DFT results

Q: What does SevenNet-l3i5 (machine-learned potential) give for ordered HfTiTe1.5Se1.5 (Pm) (superlattice, 1/1 stacking)?
A: The Voigt–Reuss–Hill shear modulus is 20.30 GPa, the VRH Young's modulus is 52.00 GPa, the Γ-point frequency of the computational cell's topmost phonon branch is 271.5 1/cm, the Poisson's ratio from the Hill-averaged bulk and shear moduli is 0.281, the polycrystalline longitudinal sound velocity is 3.019 km/s and the polycrystalline transverse sound velocity is 1.667 km/s.

Q: What does HSE give for CsRbBr2Cl4 (R-3m) (1 + 1 superlattice)?
A: The ΔEf is -1.11 eV/atom.

Q: What does GGA-PBEsol give for AgAu8PdSr2 (P-6m2) (superlattice, 1/1 stacking)?
A: The atomic volume is 20.3 Å³ per atom.

Task: estimate the SCAN result for kotulskite (palladium monotelluride).
Answer: DOS near EF (about ±0.4 eV) 0.489 states/eV per atom

Q: What does DFT-LDA give for ordered NbIrSi0.5Ge0.5 (P-6m2)?
A: The computed band-gap energy is 0.00 eV.

Q: What does PET-OMat-S (machine-learned potential) give for Ni3Pd (P6_3/mmc)?
A: The atomic volume is 12.0 Å³ per atom.

Q: What does vdW-DF2 give for ordered Sn0.5Ge0.5SiC (I-4m2) (superlattice, 1/1 stacking)?
A: The atomic volume is 17.8 Å³ per atom.

Q: What does OFR2 give for CaMg2InO (P4/mmm)?
A: The DOS near EF (about ±0.4 eV) is 0.305 states/eV per atom.

Task: estimate the DFT-LDA result for CaFe2Ni3 (P6/mmm).
Answer: DOS near EF (about ±0.4 eV) 0.865 states/eV per atom, spin polarization P close to the Fermi level -61.34 % and largest local spin magnetic moment μ_spin 2.627 Bohr magnetons

Q: What does DFT-LDA give for CoNiPt4 (P4/mmm) (superlattice, 1/1 stacking)?
A: The DOS near EF (about ±0.4 eV) is 1.329 states/eV per atom, the spin polarization P close to the Fermi level is -26.37 %, the Voigt–Reuss–Hill shear modulus is 108.1 GPa, the VRH Young's modulus is 287.3 GPa, the largest local spin magnetic moment μ_spin is 1.878 Bohr magnetons and the orbital moment m_orb of the most strongly magnetic element is 0.044 Bohr magnetons.

Q: What does r²SCAN give for ordered Mo0.5W0.5Cr2 (Pmma) (superlattice, 2/2 stacking)?
A: The atomic volume is 12.8 Å³ per atom.

Task: estimate the DFT-LDA result for ClH2I3LuY (P3m1) (superlattice, 1/1 stacking).
Answer: atomic volume 22.6 Å³ per atom

Q: What does PET-OMat-S (machine-learned potential) give for CoIrTa (Pmma) (superlattice, 2/2 stacking)?
A: The atomic volume is 14.2 Å³ per atom.

Q: What does r²SCAN give for Ca2H6Mg (P-3m1)?
A: The direction-averaged hole mass mh (harmonic mean) is 0.420 mₑ.

Task: estimate the HSE result for ordered Hf0.5Ti0.5W2N (P2_1/m) (superlattice, 2/2 stacking).
Answer: computed band-gap energy 0.00 eV

Task: estimate the SevenNet-l3i5 (machine-learned potential) result for YZnAsO (P4/nmm).
Answer: ΔEf -1.82 eV/atom

Q: What does GGA-PBEsol give for ordered Ta0.5Nb0.5Mo3 (P4/mmm) (superlattice, 2/2 stacking)?
A: The DOS near EF (about ±0.4 eV) is 0.533 states/eV per atom.

Task: estimate the AM05 result for MgMnSe2 (P4/mmm) (1 + 1 superlattice) (remark: not the ground state).
Answer: atomic volume 19.9 Å³ per atom

Task: estimate the HSEsol result for a two-dimensional (2D) nanosheet of silicon phosphide (parallel bilayer, P-on-P stacking).
Answer: IP 6.18 eV

Q: What does PET-OMAD-S (machine-learned potential) give for copper germanium sulfide (Imm2)?
A: The atomic volume is 17.9 Å³ per atom.

Q: What does MACE-MPA-0 (machine-learned potential) give for Fe3NbPt3Ti (Pmm2) (superlattice, 1/1 stacking)?
A: The ΔEf is -0.46 eV/atom.

Task: estimate the GGA-PBEsol result for Ga2VPO8 (P-4) (1 + 1 superlattice).
Answer: B0 16 GPa

Task: estimate the GGA-PBEsol result for Cu2LaO6Pr (R32) (superlattice, 1/1 stacking).
Answer: mass density 7.460 g/cm³, nearest-neighbor distance averaged over all atoms 2.030 angstrom, lattice parameter a 5.483 angstrom, unit-cell edge length c 12.90 angstrom, average distance d_avg from La to the 9 nearest atoms 2.605 angstrom and average distance d_avg from Pr to the 9 nearest atoms 2.547 angstrom

Task: estimate the r²SCAN result for GaIn3PdPt (Pma2) (superlattice, 2/2 stacking).
Answer: ΔEf -0.50 eV/atom